{"formula": "RbCuS", "sg": "Pnma", "xc": "r2SCAN+rVV10", "calculated least direct gap [eV]": 1.88}
{"formula": "LiRuSn4", "sg": "I4/mcm", "xc": "r²SCAN", "density [g/cm³]": 7.80, "energy above competing phases [meV/atom]": -23, "cohesive energy [eV/atom]": 3.71, "states at Fermi level [per eV per atom]": 0.37}
{"formula": "NbBrCl3", "sg": "C2/m", "xc": "r2SCAN+rVV10", "volume [Å³/atom]": 25.5}
{"formula": "chalcopyrite CuBSe2", "sg": "I-42d", "xc": "r²SCAN", "formation energy [eV/atom]": -0.19}